First-principles data

## hydrogenated amorphous silicon carbonitride (SiCN:H) with 39% H (modelled as Si36N22C28H54), reaction Si-C + CH3OH → Si-OCH3 + H-C of one molecule with one Si-C bond, at one 1.92 Å bond picked for a low transition state, with the attacked Si bonded to 2 N and 2 C, and the leaving C to 1 H and 3 Si at angles of 93°, 102° and 146° to the bond, at the transition state
r2SCAN+rVV10 results
remark: the glass is a bond-switching model
net Bader charge of the silicon atom under attack: 2.90 e
Bader charge of the leaving carbon: -1.99 e
Bader charge q of the O from the incoming molecule: -1.31 e
atoms-in-molecules (AIM) net charge of the transferred hydrogen: 0.56 e